Simulation summary

Q: What does ωB97M-V/SMD//B3LYP-D4 give for the first transition state encountered when HF and H₃O⁺ jointly cleave the Si-O bond of Si(OSiH₃)₂(OH)-OH (a cluster representing SiO₂) in aqueous solution (3 further explicit waters, etchant at 1 mol/L, its parts already together, associative path; at this point: Si-F forms and H transfer)?
A: The WBI of the Si–O bond to the leaving group is 0.71, the intrinsic atomic orbital partial charge on the central silicon atom is 1.92 e, the IAO-derived partial atomic charge on the O being displaced is -0.87 e and the Wiberg bond order (WBO) of the forming silicon–fluorine bond is 0.19.

Task: estimate the ωB97M-V/SMD//B3LYP-D4 result for the first transition state in the aqueous cleavage of the Si-O bond of Si(OSiH3)2F-OSiH3 (a cluster model of SiO2) by water (helped by H2SO4) (3 further explicit waters, etchant at 1 mol/L, its parts already together, associative path; at this point: Si-O forms).
Answer: WBI of the Si–O bond to the leaving group 0.74, intrinsic atomic orbital partial charge on the central silicon atom 1.94 e, IAO-derived partial atomic charge on the O being displaced -1.01 e and Wiberg bond order (WBO) of the forming silicon–oxygen bond 0.24

Q: What does ωB97M-V/SMD//B3LYP-D4 give for the first-formed intermediate in the aqueous reaction of HF with the SiO₂ model cluster Si(OH)₃-OSiH₃ that cleaves the silicon–oxygen bond (6 further explicit waters, etchant at 1 mol/L, associative path; at this point: adduct)?
A: The WBI of the Si–O bond to the leaving group is 0.53, the intrinsic atomic orbital partial charge on the central silicon atom is 1.91 e, the IAO-derived partial atomic charge on the O being displaced is -1.02 e and the Wiberg index of the Si–F bond just formed is 0.48.

Task: estimate the ωB97M-V/SMD//B3LYP-D4 result for the first transition state in the aqueous cleavage of the Si-O bond of Si(CH3)3-OSi(OH)3 (a cluster model of a silylated oxide or low-k film) by NH2O⁻ (3 further explicit waters, etchant at 1 mol/L, associative path; at this point: Si-O forms).
Answer: WBI of the Si–O bond to the leaving group 0.58, intrinsic atomic orbital partial charge on the central silicon atom 1.53 e, IAO-derived partial atomic charge on the O being displaced -1.01 e and Wiberg bond order (WBO) of the forming silicon–oxygen bond 0.13

Q: What does ωB97M-V/SMD//B3LYP-D4 give for the first transition state in the aqueous cleavage of the Si-O bond of Si(OCH3)2(CH2CH2CH3)-OCH3 by OH⁻ (3 further explicit waters, etchant at 1 mol/L, associative path; at this point: Si-O forms)?
A: The WBI of the Si–O bond to the leaving group is 0.69, the intrinsic atomic orbital partial charge on the central silicon atom is 1.74 e, the IAO-derived partial atomic charge on the O being displaced is -0.72 e and the Wiberg bond order (WBO) of the forming silicon–oxygen bond is 0.19.

Q: What does ωB97M-V/SMD//B3LYP-D4 give for the second transition state in the aqueous cleavage of the Si-O bond of Si(OSiH3)2(CH3)-OSiH3 (a cluster model of a low-k organosilicate) by HO2⁻ (keeping its O-O bond) (3 further explicit waters, etchant at 1 mol/L, associative path; at this point: Si-O breaks)?
A: The WBI of the Si–O bond to the leaving group is 0.18, the intrinsic atomic orbital partial charge on the central silicon atom is 1.76 e and the IAO-derived partial atomic charge on the O being displaced is -1.01 e.

Q: What does ωB97M-V/SMD//B3LYP-D4 give for the first TS of the aqueous SiF₃-OSi(OH)₃ + HF reaction (Si-O bond breaking, cluster model of SiO₂) (3 further explicit waters, etchant at 1 mol/L, associative path; at this point: Si-F forms and H transfer)?
A: The WBI of the Si–O bond to the leaving group is 0.76, the intrinsic atomic orbital partial charge on the central silicon atom is 2.10 e, the IAO-derived partial atomic charge on the O being displaced is -1.02 e and the Wiberg bond order (WBO) of the forming silicon–fluorine bond is 0.18.

Q: What does ωB97M-V/SMD//B3LYP-D4 give for the first transition state in the aqueous cleavage of the Si-O bond of Si(CH3)3-OSiH3 (a cluster model of a low-k organosilicate) by OH⁻ (3 further explicit waters, etchant at 1 mol/L, associative path; at this point: Si-O forms)?
A: The WBI of the Si–O bond to the leaving group is 0.58, the intrinsic atomic orbital partial charge on the central silicon atom is 1.53 e, the IAO-derived partial atomic charge on the O being displaced is -1.03 e and the Wiberg bond order (WBO) of the forming silicon–oxygen bond is 0.18.

Q: What does ωB97M-V/SMD//B3LYP-D4 give for the intermediate in the aqueous cleavage of the Si-O bond of SiF-O at a corner of the cube Si8O12, whose other corners bear H (a cluster model of SiO2) by H3PO4 (3 further explicit waters, etchant at 1 mol/L, associative path; at this point: adduct)?
A: The WBI of the Si–O bond to the leaving group is 0.67, the intrinsic atomic orbital partial charge on the central silicon atom is 1.89 e and the IAO-derived partial atomic charge on the O being displaced is -0.99 e.

Q: What does ωB97M-V/SMD//B3LYP-D4 give for the second intermediate in the aqueous cleavage of the Si-O bond of Si(OH)F2-OSiH3 (a cluster model of SiO2) by acid hydrolysis with H3O⁺ (3 further explicit waters, etchant at 1 mol/L, associative path; at this point: adduct)?
A: The WBI of the Si–O bond to the leaving group is 0.41, the intrinsic atomic orbital partial charge on the central silicon atom is 2.01 e and the IAO-derived partial atomic charge on the O being displaced is -0.84 e.

Task: estimate the ωB97M-V/SMD//B3LYP-D4 result for the TS1 structure on the aqueous-phase pathway for Si–O scission of SiF₃-OSi(OH)₃ (a molecular model of SiO₂) by the HF₂⁻ anion (3 further explicit waters, etchant at 1 mol/L, associative path; at this point: Si-F forms and H transfer).
Answer: WBI of the Si–O bond to the leaving group 0.77, intrinsic atomic orbital partial charge on the central silicon atom 2.09 e, IAO-derived partial atomic charge on the O being displaced -1.02 e and Wiberg bond order (WBO) of the forming silicon–fluorine bond 0.18

Q: What does ωB97M-V/SMD//B3LYP-D4 give for the second intermediate in the aqueous cleavage of the Si-O bond of SiF3-OSiH3 (a cluster model of SiO2) by water (helped by F⁻) (3 further explicit waters, etchant at 1 mol/L, associative path; at this point: adduct)?
A: The WBI of the Si–O bond to the leaving group is 0.55, the intrinsic atomic orbital partial charge on the central silicon atom is 1.97 e and the IAO-derived partial atomic charge on the O being displaced is -1.02 e.

Q: What does ωB97M-V/SMD//B3LYP-D4 give for the second transition state in the aqueous cleavage of the Si-O bond of Si(OSiH3)2(CH3)-OSiH3 (a cluster model of a low-k organosilicate) by water (helped by H3PO4) (3 further explicit waters, etchant at 1 mol/L, associative path; at this point: Si-O breaks and 2 H transfers)?
A: The WBI of the Si–O bond to the leaving group is 0.20, the intrinsic atomic orbital partial charge on the central silicon atom is 1.78 e and the IAO-derived partial atomic charge on the O being displaced is -0.86 e.

Q: What does ωB97M-V/SMD//B3LYP-D4 give for the second transition state in the aqueous cleavage of the Si-O bond of Si(OSiH3)(OH)2-OSiH3 (a cluster model of SiO2) by F⁻ with NH4⁺ (3 further explicit waters, etchant at 1 mol/L, its parts already together, associative path; at this point: Si-O breaks)?
A: The WBI of the Si–O bond to the leaving group is 0.21, the intrinsic atomic orbital partial charge on the central silicon atom is 1.94 e and the IAO-derived partial atomic charge on the O being displaced is -1.04 e.

Q: What does ωB97M-V/SMD//B3LYP-D4 give for the second intermediate in the aqueous cleavage of the Si-O bond of SiF3-OSi(OSiH3)3 (a cluster model of SiO2) by HF (3 further explicit waters, etchant at 1 mol/L, associative path; at this point: adduct)?
A: The WBI of the Si–O bond to the leaving group is 0.48, the intrinsic atomic orbital partial charge on the central silicon atom is 1.99 e and the IAO-derived partial atomic charge on the O being displaced is -0.96 e.

Q: What does ωB97M-V/SMD//B3LYP-D4 give for the first TS of the aqueous SiF₃-OSi(OH)F₂ + H₃PO₄ reaction (Si-O bond breaking, cluster model of SiO₂) (3 further explicit waters, etchant at 1 mol/L, associative path; at this point: Si-O forms and H transfer) (remark: the vibrations don't confirm a saddle)?
A: The WBI of the Si–O bond to the leaving group is 0.73, the intrinsic atomic orbital partial charge on the central silicon atom is 2.10 e, the IAO-derived partial atomic charge on the O being displaced is -1.02 e and the Wiberg bond order (WBO) of the forming silicon–oxygen bond is 0.18.

Q: What does ωB97M-V/SMD//B3LYP-D4 give for the first transition state in the aqueous cleavage of the Si-O bond of Si(OH)2-O in the ring Si(OH)2O(SiH2O) (a cluster model of strained SiO2) by OH⁻ (3 further explicit waters, etchant at 1 mol/L, associative path; at this point: Si-O forms)?
A: The WBI of the Si–O bond to the leaving group is 0.54, the intrinsic atomic orbital partial charge on the central silicon atom is 1.82 e, the IAO-derived partial atomic charge on the O being displaced is -1.08 e and the Wiberg bond order (WBO) of the forming silicon–oxygen bond is 0.20.

Task: estimate the ωB97M-V/SMD//B3LYP-D4 result for aqueous SiF2-O in the ring SiF2O(SiH2O)2 (prior to attack on the bond marked by the dash).
Answer: WBI of the Si–O bond to the leaving group 0.76, intrinsic atomic orbital partial charge on the central silicon atom 2.08 e, IAO-derived partial atomic charge on the O being displaced -1.02 e, highest occupied molecular orbital (HOMO) energy -11.112 eV and E(LUMO) (may correspond to a diffuse state) 0.717 eV

Q: What does ωB97M-V/SMD//B3LYP-D4 give for the second TS in the aqueous Si-O bond-breaking reaction between H₂SO₄ and the Si(OH)₃-OSiH₃ cluster model of SiO₂ (3 further explicit waters, etchant at 1 mol/L, its parts already together, associative path; at this point: Si-O breaks)?
A: The WBI of the Si–O bond to the leaving group is 0.18, the intrinsic atomic orbital partial charge on the central silicon atom is 1.91 e and the IAO-derived partial atomic charge on the O being displaced is -0.86 e.

Q: What does ωB97M-V/SMD//B3LYP-D4 give for aqueous Si(OSi(OH)3)F2-OSi(OH)3 (prior to attack on the bond marked by the dash)?
A: The WBI of the Si–O bond to the leaving group is 0.76, the intrinsic atomic orbital partial charge on the central silicon atom is 2.10 e, the IAO-derived partial atomic charge on the O being displaced is -1.02 e, the highest occupied molecular orbital (HOMO) energy is -11.694 eV and the E(LUMO) (may correspond to a diffuse state) is 0.412 eV.

Task: estimate the ωB97M-V/SMD//B3LYP-D4 result for the second intermediate in the aqueous cleavage of the Si-O bond of Si(OH)3-OSiH3 (a cluster model of SiO2) by water (3 further explicit waters, in pure water, associative path; at this point: adduct).
Answer: WBI of the Si–O bond to the leaving group 0.56, intrinsic atomic orbital partial charge on the central silicon atom 1.86 e and IAO-derived partial atomic charge on the O being displaced -1.04 e

Task: estimate the ωB97M-V/SMD//B3LYP-D4 result for the second transition state in the aqueous cleavage of the Si-O bond of SiF2-O in the ring SiF2O(SiH2O)3 (a cluster model of SiO2) by HF with H3O⁺ (3 further explicit waters, etchant at 1 mol/L, its parts already together, associative path; at this point: H transfer).
Answer: WBI of the Si–O bond to the leaving group 0.71, intrinsic atomic orbital partial charge on the central silicon atom 2.02 e and IAO-derived partial atomic charge on the O being displaced -1.02 e

Task: estimate the ωB97M-V/SMD//B3LYP-D4 result for the third transition state in the aqueous cleavage of the Si-O bond of Si(OH)3-OSiH3 (a cluster model of SiO2) by HF with HCl (3 further explicit waters, etchant at 1 mol/L, its parts already together, associative path; at this point: Si-O breaks).
Answer: WBI of the Si–O bond to the leaving group 0.20, intrinsic atomic orbital partial charge on the central silicon atom 1.96 e and IAO-derived partial atomic charge on the O being displaced -0.86 e

Task: estimate the ωB97M-V/SMD//B3LYP-D4 result for aqueous Si(OH)3-OB(OH)3⁻ (prior to attack on the bond marked by the dash) (remark: continuum solvation is poor at so high a charge).
Answer: WBI of the Si–O bond to the leaving group 0.78, intrinsic atomic orbital partial charge on the central silicon atom 1.94 e, IAO-derived partial atomic charge on the O being displaced -0.95 e, highest occupied molecular orbital (HOMO) energy -10.250 eV and E(LUMO) (may correspond to a diffuse state) 0.654 eV

Task: estimate the ωB97M-V/SMD//B3LYP-D4 result for the intermediate in the aqueous cleavage of the Si-O bond of Si(OSiH3)2(CH3)-OSiH3 (a cluster model of a low-k organosilicate) by F⁻ with NH4⁺ (3 further explicit waters, etchant at 1 mol/L, its parts already together, associative path; at this point: adduct).
Answer: WBI of the Si–O bond to the leaving group 0.65, intrinsic atomic orbital partial charge on the central silicon atom 1.78 e, IAO-derived partial atomic charge on the O being displaced -0.99 e and Wiberg index of the Si–F bond just formed 0.38

Q: What does ωB97M-V/SMD//B3LYP-D4 give for the first transition state in the aqueous cleavage of the Si-O bond of Si((CH2)3NH2)(OH)2-OSiH3 (a cluster model of a low-k film or a silane's monolayer) by F⁻ (3 further explicit waters, etchant at 1 mol/L, associative path; at this point: Si-F forms)?
A: The WBI of the Si–O bond to the leaving group is 0.59, the intrinsic atomic orbital partial charge on the central silicon atom is 1.78 e, the IAO-derived partial atomic charge on the O being displaced is -1.04 e and the Wiberg bond order (WBO) of the forming silicon–fluorine bond is 0.25.

Q: What does ωB97M-V/SMD//B3LYP-D4 give for the second transition state in the aqueous cleavage of the Si-O bond of SiF-O at a corner of the cage Si4O6, whose other corners bear H (a cluster model of SiO2) by acid hydrolysis with H3O⁺ (3 further explicit waters, etchant at 1 mol/L, associative path; at this point: Si-O forms and H transfer)?
A: The WBI of the Si–O bond to the leaving group is 0.59, the intrinsic atomic orbital partial charge on the central silicon atom is 1.93 e, the IAO-derived partial atomic charge on the O being displaced is -1.00 e and the Wiberg bond order (WBO) of the forming silicon–oxygen bond is 0.04.

Task: estimate the ωB97M-V/SMD//B3LYP-D4 result for the third transition state in the aqueous cleavage of the Si-O bond of Si(CH2SiH3)(OH)2-OSiH3 (a cluster model of a low-k film or a silane's monolayer) by HF (3 further explicit waters, etchant at 1 mol/L, associative path; at this point: Si-O breaks).
Answer: WBI of the Si–O bond to the leaving group 0.14, intrinsic atomic orbital partial charge on the central silicon atom 1.87 e and IAO-derived partial atomic charge on the O being displaced -0.89 e

Q: What does ωB97M-V/SMD//B3LYP-D4 give for the second intermediate in the aqueous cleavage of the Si-O bond of Si(OSiH3)2F-OSiH3 (a cluster model of SiO2) by water (helped by NH3) (3 further explicit waters, etchant at 1 mol/L, associative path; at this point: adduct)?
A: The WBI of the Si–O bond to the leaving group is 0.69, the intrinsic atomic orbital partial charge on the central silicon atom is 1.91 e and the IAO-derived partial atomic charge on the O being displaced is -1.02 e.

Q: What does ωB97M-V/SMD//B3LYP-D4 give for the first transition state in the aqueous cleavage of the Si-O bond of Si(OSiH3)2F-OSiH3 (a cluster model of SiO2) by HCl (3 further explicit waters, etchant at 1 mol/L, its parts already together, associative path; at this point: Si-Cl forms)?
A: The WBI of the Si–O bond to the leaving group is 0.69, the intrinsic atomic orbital partial charge on the central silicon atom is 1.85 e, the IAO-derived partial atomic charge on the O being displaced is -1.00 e and the Wiberg bond order (WBO) of the forming silicon–chlorine bond is 0.39.

Task: estimate the ωB97M-V/SMD//B3LYP-D4 result for the first intermediate in the aqueous cleavage of the Si-O bond of Si(OH)2-O in the ring Si(OH)2O(SiH2O)4 (a cluster model of SiO2) by acid hydrolysis with H3O⁺ (3 further explicit waters, etchant at 1 mol/L, associative path; at this point: adduct).
Answer: WBI of the Si–O bond to the leaving group 0.67, intrinsic atomic orbital partial charge on the central silicon atom 1.89 e and IAO-derived partial atomic charge on the O being displaced -1.01 e

Q: What does ωB97M-V/SMD//B3LYP-D4 give for the first transition state in the aqueous cleavage of the Si-O bond of Si(CH3)(OH)2-OSiH3 (a cluster model of a low-k organosilicate) by water (helped by ethylenediamine) (3 further explicit waters, etchant at 1 mol/L, associative path; at this point: Si-O forms and 2 H transfers)?
A: The WBI of the Si–O bond to the leaving group is 0.59, the intrinsic atomic orbital partial charge on the central silicon atom is 1.76 e, the IAO-derived partial atomic charge on the O being displaced is -1.03 e and the Wiberg bond order (WBO) of the forming silicon–oxygen bond is 0.34.